According to HSE06 on r²SCAN geometries, an O atom (bonded to 4 In; 3.48 Å from the defect) at interstitial H (charge +1; as a hydroxyl; nearest metals In at 2.6 Å, In at 2.6 Å, In at 2.6 Å, In at 2.7 Å and In at 2.8 Å) in In2O3 with an amorphous structure (remark: such values missed their lab check; a learned potential made the glass) has a ¹⁷O C_Q of 3.39 MHz.
At the transition-state theory with Eckart tunneling on ωB97M-V//ωB97X-D3(BJ) level, the gas-phase protolysis Ru(dmpd)2 + CH3OH → Ru(CH3O)(dmpd) + Hdmpd (Hdmpd: 2,4-dimethyl-1,3-pentadiene, dmpd: 2,4-dimethylpentadienyl) (remark: this method missed its lab check on rates) shows a log10 of the ratio of reaction rate to collision rate at 100 °C in the high-pressure limit of -16.3, a log10 of the ratio of reaction rate to collision rate at 200 °C in the high-pressure limit of -13.6, a log10 of the ratio of reaction rate to collision rate at 300 °C in the high-pressure limit of -12.2 and a log10 of the ratio of reaction rate to collision rate at 400 °C in the high-pressure limit of -11.1.
According to rev-vdW-DF2//r²SCAN+rVV10, the reaction CoCp2 → Co(C5H5)* + C5H5* (dissociative adsorption) on clean (110) surface of W (1.13 nm² surface cell) (remark: not checked against measurements) has an E_rxn (product vs. separated reactants) of -5.22 eV.
According to DFT-r2SCAN, an unsupported (0001) film with a thickness of 0.71 nm, made of tungsten monocarbide in P-6m2 (thickness 5 atomic layers, two W-terminated surfaces, plus an ordered top-side O adlayer, areal density 6.8 at./nm²) (remark: not checked against measurements) has a surface binding energy per adsorbed O atom with respect to ½ O2 (negative if favourable, not ZPE-corrected) of -4.79 eV.
At the HSE06 ΔSCF level, a Si atom (bonded to 1 H at 1.47 Å, 2 O at 1.65 to 1.67 Å and 1 N at 1.78 Å; bonded to the added H; 2.5 Å into the amorphous Si4O5N2 from the interface) at an O vacancy with added H (charge -1; 2.1 Å into the amorphous Si4O5N2 from the interface) in a stack of Si4O5N2 on Si(001) (remark: atoms' shifts narrowly missed their lab check; one small model of the interface; the frozen core made Si's shifts 12% too large in test molecules; includes this model's interface dipole) shows a Si 2p binding energy minus its mean over interior atoms of the silicon without the defect of 3.07 eV.
According to rev-vdW-DF2, Ni(C2H5)Cl adsorbed on the (10-11) facet of Ni2Al3 with Al as the terminating layer has a Bader charge on the adsorbate (net) of -2.80 e, an adsorbate-induced work function change, one adsorbate per 1.21 nm² of 0.24 eV and a highest harmonic vibrational frequency of the adsorbate of 2967 cm⁻¹.
According to DFT-r2SCAN, a H–Ga defect pair (H_i–Ga_Sb) in gallium(III) antimonide (charge -1, Cs but nearly C3v symmetry, atom: the defect's H, with 2 Ga as neighbours) has a Ga-H-Ga angle of 177 deg.
According to r²SCAN-D4/SMD//B3LYP-D4, HF-induced splitting of Si(OH)2F-OSi(OH)3 (SiO2 model cluster) at its Si–O bond under aqueous conditions (explicit solvation by 6 further H2O, 1 mol dm⁻³ etchant, by an associative mechanism) (remark: this method missed its lab check) has a largest free energy barrier at 25 °C measured from the reactants or any preceding minimum of 29.2 kJ mol⁻¹ and a log10 of the per-bond transition state theory rate in s⁻¹ at 25 °C in 1 M etchant of 7.7.
According to transition-state theory on r²SCAN+rVV10, the etch step (*O)3Si(OH) + HF(g) + HF(g) → (*O)3SiF + HF(g) + H2O(g) (HF replacing OH, with a second HF as the proton's relay) on TMS-functionalized amorphous SiO2 with 2.1 O-TMS groups/nm² and 2.1 OH groups/nm² (at the Si atom initially coordinated to four O atoms at 1.60, 1.61, 1.62 and 1.65 Å, breaking the 1.62 Å bond, 1.45 nm² supercell) (remark: this method missed its lab check on barriers; one patch of a glass that a learned potential made; one site of one small amorphous model) has a base-10 logarithm of the first-order rate constant in s⁻¹ for reaction of the adsorbed reactant at 25 °C of -4.2, a base-10 logarithm of the first-order rate constant in s⁻¹ for reaction of the adsorbed reactant at 250 °C of 2.9 and a base-10 logarithm of the first-order rate constant in s⁻¹ for reaction of the adsorbed reactant at 600 °C of 6.8.
At the optB88-vdW//rev-vdW-DF2 level, O3* on Rh(211) at an EtCp precoverage of 1.7 nm⁻² (surface cell area 1.78 nm²) (remark: the same calculation in rev-vdW-DF2 missed its lab check on clean surfaces; includes a transfer of charge that depends on the cell, and is probably overstated; an adsorbed state may be short-lived; only a state on top of the layer, and a chemisorbed one may have been missed; it may split as it lands) shows an energy of adsorption (negative = exothermic) of -0.94 eV.
According to DFT-r2SCAN, an added helium atom in amorphous MoN (averaged over amorphous models, bottleneck saddle of the minimum-barrier percolation path) (remark: a learned potential made the glass) has a helium–host closest-approach distance of 1.83 Å and a coordination of He of 5.
According to DFT-r2SCAN, a Zn atom (bonded to 4 O; 3.42 Å from the defect) (the higher in shift of 2 such) at an O vacancy with one H 2.5 Å away (charge -1; as H on metal; the missing O was bonded to 1 Ga and 2 Zn; the metals nearest to the vacant site are Zn at 1.3 Å, Ga at 1.7 Å, Ga at 2.8 Å, Zn at 2.9 Å and Zn at 3.4 Å) in non-crystalline In–Ga–Zn oxide with [In]:[Ga]:[Zn] = 1:3:6 (remark: not checked against measurements; a learned potential made the glass; metals trap two of the electrons, and in HSE06 such forms are almost never as stable as charge +1; without the cell's charged background, about 0.2 eV higher per unit of positive charge; with the core hole its sign may differ) has an initial-state Zn 1s binding energy relative to the average for zinc in the defect-free film of -0.04 eV and an initial-state chemical shift of the Zn 1s XPS binding energy from the same atom's defect-free value of 0.20 eV.
According to ωB97M-V/SMD//B3LYP-D4 with 12 explicit outer waters, aqueous [Y(C2H4O7P2)(H2O)4]⁻ (capped trigonal prismatic, singlet, ligand bound by 3 phosphoryl O, protonated at alcohol O; ligand, in any protonation state: 1-hydroxyethane-1,1-diphosphonate) has an intrinsic atomic orbital charge summed over the explicit outer waters of -0.26 e.
At the HSE06 on r²SCAN geometries level, a Ga atom (bonded to 5 O at 1.83 to 2.19 Å) in non-crystalline In–Ga–Zn oxide with [In]:[Ga]:[Zn] = 2:1:1 (pristine structure from quench run 8) (remark: such values missed their lab check; a learned potential made the glass) shows a ⁷¹Ga C_Q of -20.6 MHz.
According to DFT-HSE06, interstitial H near the interface of SiO2 on relaxed Si0.25Ge0.75(001) (2.8 Å into the amorphous SiO2 from interface 2, bonded to 1 Ge at charge +1, bonded to 1 H at charge -1) (remark: one site in one model; the defect moves or rebonds away from this site; this method missed its lab check) has an A_iso(73Ge) of the atom with the highest spin population, q = 0 of -168.1 MHz.
At the r²SCAN+rVV10 level, a free-standing (101) film of 6 cation layers cut from anatase (I41/amd) TiO2 (2×1 cell, bare, doped with 1 Ba for Ti and 1 O vacancy per 39 Å² cell, dopants in the middle layers) (remark: not checked against measurements) shows an average effective coordination number of Ba of 8.5, a mean Ba bond distance of 2.773 Å, an average Bader effective charge of Ba of 1.63 e, a separation of the closest Ba–V_O pair of 0.49 Å and a bond-vector change averaged over bonds far from the dopants of 0.02 Å.
At the r²SCAN+rVV10 level, polar orthorhombic (Pca21) HfO2 with Sr on 6.25% of the cation sites and W on 6.25% of the cation sites (σ = 0, one Hf28Sr2W2O64 SQS supercell, coherent polarization reversal with polar/spacer layer exchange) (remark: not checked against measurements; another path to the same state is lower) shows a switching barrier Eb of 53.0 meV per formula unit.
According to DFT-r2SCAN, a vacancy–N defect pair (VSc–NO) in cubic scandium sesquioxide (charge +2, on the Sc site with 6 O at 2.08 to 2.16 Å, atom: N with 2 O at 1.27 to 1.28 Å, part of the defect) has a ground-state partial charge on nitrogen from Bader analysis of 0.61 e.
According to optB88-vdW on rev-vdW-DF2 geometries, an ordered monolayer of the sulfonic acid C12H26O3S (R-SO3H → RSO3* + H*, R = dodecyl, H* on a surface anion) on bare tetragonal SrTiO3(001), TiO2-ended (areal density 2.2 nm⁻², 2-molecule supercell) (remark: this kind of calculation missed its lab check; such changes were mostly too negative) has a surface-dipole contribution to the work function change on coating (vacuum-level step, no band bending) of 0.50 eV.
According to RPBE//rev-vdW-DF2, IrF6 on Si-terminated IrSi(011) (cell axes b < a < c) pre-covered with 10.2 H/nm² (surface cell area 1.57 nm²) (remark: the same calculation in rev-vdW-DF2 missed its lab check on clean surfaces; it may split as it lands) has an adsorption energy relative to that on the clean surface (positive = destabilized) of 0.59 eV.
According to DFT (LDA), polar orthorhombic (Pca21) HfO2 with Nd on 6.25% of the cation sites and compensating vacancies on 1.56% of the O sites ((001) film at -2% biaxial strain, one quasi-random Hf30Nd2O63 cell, uniform polarization reversal through the tetragonal structure) (remark: the same calculation in r2SCAN+rVV10 missed its lab check; the tetragonal structure is distorted; real films switch at far lower fields) has an intrinsic coercive field from max. dE/dP along the path, forward switching of 23.2 MV/cm and an intrinsic Ec from the steepest slope of the path (backward) of 13.6 MV/cm.
At the HSE06 ΔSCF level, an O atom (bonded to 3 In at 2.06 to 2.19 Å and 1 Zn at 2.13 Å; 3.3 Å from the defect's centre; 5.1 Å into the amorphous InGaZnO4 from the interface) at an O vacancy with added N (charge -1; 2.5 Å into the amorphous InGaZnO4 from the interface) in a stack of amorphous Al2O3 on amorphous InGaZnO4 (remark: atoms' shifts narrowly missed their lab check; one small model of the interface; includes a wider rearrangement of the stack) shows an EB − ⟨EB⟩ for O 1s (average taken inside the amorphous InGaZnO4 without the defect) of -0.16 eV.
According to PBEsol on HSE06 geometries, Y on Zr's site next to interstitial H in ZrSiO4 in I41/amd (charge -1, spin 1/2, about C1 symmetry, nucleus: O with 1 Si at 1.61 Å and 2 Zr at 2.20 to 2.22 Å, 2.22 Å from the atom with the most spin) (remark: this charge is never the stable one) has an a_iso(¹⁷O) of 5.81 MHz, an A_dip(¹⁷O) (A∥ = A_iso + 2A_dip) of -0.49 MHz, a nuclear quadrupole coupling constant of ¹⁷O of -2.39 MHz and a ∫(ρ↑ − ρ↓) dV over the atom's Voronoi cell of 0.024 electrons.
According to binary-encounter-Bethe (BEB) theory on G0W0 levels//ωB97X-D3(BJ), gaseous SbO (name: antimony monoxide) (remark: this method missed its lab check) has a maximum total electron ionization cross section σ_max of 6.39 Å².